| Formula | Space group | System | Functional | Result |
|---|---|---|---|---|
| GaFeAg₂O₄ | P-3m1, no. 164 | - | r2SCAN+U | F_vib(50 K) 58 meV atom⁻¹; F_vib(100 K) 56 meV atom⁻¹; F_vib(200 K) 45 meV atom⁻¹; F_vib(298 K) 25 meV atom⁻¹; F_vib(600 K) -72 meV atom⁻¹; F_vib(1000 K) -256 meV atom⁻¹ |
| VAl₂GaO₆ | R3, no. 146 | - | r2SCAN+U | F_vib(50 K) 81 meV atom⁻¹; F_vib(100 K) 81 meV atom⁻¹; F_vib(200 K) 76 meV atom⁻¹; F_vib(298 K) 66 meV atom⁻¹; F_vib(600 K) 0.0 meV atom⁻¹; F_vib(1000 K) -140 meV atom⁻¹ |
| WAlLaO₆ | P312, no. 149 | electron carriers | r2SCAN + SOC | largest ratio of power factor to scattering time at room temperature 4.6 ×10¹⁰ W/(m K² s); largest ratio of power factor to scattering time at 600 K 11 ×10¹⁰ W/(m K² s); largest ratio of power factor to scattering time at 900 K 15 ×10¹⁰ W/(m K² s) |
| Ga₅Pd₂Sr | Immm, no. 71 | - | DFT-r2SCAN | transition temperature T_c calculated with μ* set to 0.10 1.5 K; transition temperature T_c calculated with μ* set to 0.16 0.53 K |